With r2SCAN, we obtain for Ni₂₀P₆Sc₃ (space group Fm3̄m, cubic) a logarithmic mean energy of the phonons that couple in r2SCAN of 15.9 meV and a product of λ and the phonons' mean square energy in r2SCAN of 145 meV².
With r2SCAN+rVV10, we obtain for F₂NRu (space group P2₁/c, monoclinic) a formation energy of -1.2 eV/atom.
With r2SCAN+U, we obtain for InMgMoO₄ (space group Imma, orthorhombic) a net magnetic moment of 0.0 μB/atom.
With r2SCAN, we obtain for an AgP₂(100) slab (space group P2₁/c, monoclinic) a surface energy of 0.4 J/m2.
Calculations on FeHfSi₃ (space group C222₁, orthorhombic) with r2SCAN yield a volume of 14 Å³/atom.
With r2SCAN, we obtain for a F₆InLu(100) slab (space group Fm3̄m, cubic) an ionization energy of 9.3 eV.
With r2SCAN, we obtain for GaGdO₂ (space group P2₁, monoclinic) a density of 7.22 g/cm³, an energy above competing phases of 75 meV/atom and a states at Fermi level of 0.06 per eV per atom.
With r2SCAN+rVV10, we obtain for SrAg2F4 (space group I4/mcm) a net magnetic moment of 0.0 μB/atom.
With r2SCAN, we obtain for CoFe₇Rh₆ (space group P4/mmm, tetragonal) a largest atomic moment of 3.43 μB, a magnetisation of 1.98 T, a size of the spin polarisation at Fermi level of 78 % and a lead of parallel spins over the best other order of 32 meV per magnetic atom.
Calculations on Er₈Mn₇O₂₄ (space group P1̄, triclinic) with r2SCAN+U yield a volume of 11 Å³/atom.
Calculations on a MnNbSi(202̄1) slab (space group P6̄2m, hexagonal) with r2SCAN yield a surface energy of 2.3 J/m2.
Calculations on Br₃Cl₆Sb (space group P1̄, triclinic) with optB86b-vdW yield a formation energy of -0.5 eV/atom.
Calculations on InIrO (space group P3̄, trigonal) with r2SCAN yield a density of 12.16 g/cm³, an energy above competing phases of 105 meV/atom and a states at Fermi level of 0.33 per eV per atom.
Calculations on ScSn2Bi3 (space group P3m1) with r2SCAN+rVV10 yield a density of 7.72 g/cm³, an energy above competing phases of 41 meV/atom, a cohesive energy of 3.38 eV/atom and a states at Fermi level of 0.14 per eV per atom.
Calculations on chabazite-type AlO₄P with r2SCAN yield a net magnetic moment of 0.0 μB/atom.
With r2SCAN, we obtain for the (0001) surface of CsKNaSb (space group P-3m1) an ionization energy of 1.6 eV.